First-principles data

DFT-r2SCAN gives Ba(BH$_4$)I (R3m, No. 160) a magnetic moment of 0.00 μB per atom.